DFT results

formula & space group & functional & result & measured \\
\hline
Ca$_{2}$P$_{2}$S$_{6}$ & #148 & r²SCAN+rVV10 shifted to the HSE06 gap & refractive index at 589 nm (across c) 2.36; refractive index at 589 nm (along c) 2.14 & - \\
NiGeB$_{2}$O$_{6}$ & #148 & r²SCAN+U shifted to the HSE06 gap & refractive index at 589 nm (across c) 1.87; refractive index at 589 nm (along c) 1.79 & - \\
ordered Ba$_{2}$NBr$_{0.5}$Cl$_{0.5}$ & #166 & r²SCAN+rVV10 shifted to the HSE06 gap & refractive index at 589 nm (across c) 2.37; refractive index at 589 nm (along c) 2.36 & - \\
NaGa2Br3 & I4/mmm & r²SCAN+rVV10 shifted to the HSE06 gap & refractive index at 589 nm (across c) 2.57; refractive index at 589 nm (along c) 2.34 & - \\
CuTlPO$_{4}$ & #15 & r²SCAN shifted to the HSE06 gap & refractive index at 589 nm (at 33° from a) 1.83; refractive index at 589 nm (along b) 1.97; refractive index at 589 nm (at 37° from c) 1.98 & - \\
AuCuSe$_{3}$S & #11 & r²SCAN shifted to the HSE06 gap & refractive index at 589 nm (at 35° from a) 3.43; refractive index at 589 nm (along b) 4.55; refractive index at 589 nm (at 30° from c) 5.52 & - \\
C$_{5}$H$_{7}$Cl$_{2}$N$_{5}$O & #62 & r²SCAN+rVV10 shifted to the HSE06 gap & refractive index at 589 nm (along a) 1.95; refractive index at 589 nm (along b) 1.54; refractive index at 589 nm (along c) 1.90 & - \\
Na5CuO2Se & P4/mmm & r²SCAN shifted to the HSE06 gap & refractive index at 589 nm (across c) 1.86; refractive index at 589 nm (along c) 1.87 & - \\
CsZn2BO3Cl2 & R32 & r²SCAN shifted to the HSE06 gap & refractive index at 589 nm (across c) 1.57; refractive index at 589 nm (along c) 1.58 & - \\
C11H8AuCl2N & Cc & r²SCAN+rVV10 shifted to the HSE06 gap & refractive index at 589 nm (at 24° from c) 1.65; refractive index at 589 nm (at 20° from a) 2.26; refractive index at 589 nm (along b) 2.29 & - \\
Be$_{4}$H$_{7}$Cl & #31 & r²SCAN shifted to the HSE06 gap & refractive index at 589 nm (along a) 1.73; refractive index at 589 nm (along b) 1.72; refractive index at 589 nm (along c) 1.71 & - \\
Rb2KLiTe2 & Ibam & r²SCAN+rVV10 shifted to the HSE06 gap & refractive index at 589 nm (along a) 2.17; refractive index at 589 nm (along b) 2.15; refractive index at 589 nm (along c) 2.13 & - \\
InBi$_{2}$Tl$_{3}$S$_{6}$ & #12 & r²SCAN shifted to the HSE06 gap + spin-orbit coupling & refractive index at 589 nm (along b) 4.07; refractive index at 589 nm (at 22° from a) 4.08; refractive index at 589 nm (at 40° from c) 4.40 & - \\
aluminum monoxycarbide (Al$_{2}$CO) & #166 & r²SCAN shifted to the HSE06 gap & refractive index at 589 nm (across c) 2.37; refractive index at 589 nm (along c) 2.39 & Al2CO (hexagonal, P63mc): refractive index 2.11 (at 589 nm, in the basal plane), refractive index 2.16 (at 589 nm, along c) \\
C$_{13}$H$_{19}$N$_{3}$S$_{2}$ & #2 & r²SCAN+rVV10 shifted to the HSE06 gap & refractive index at 589 nm (at 14° from b) 1.60; refractive index at 589 nm (at 32° from a) 1.89; refractive index at 589 nm (at 30° from c) 2.97 & - \\
Rb3HoTm2O6 & C2/m & r²SCAN shifted to the HSE06 gap & refractive index at 589 nm (perpendicular to the ab plane) 1.81; refractive index at 589 nm (along b) 1.87; refractive index at 589 nm (along a) 1.87 & - \\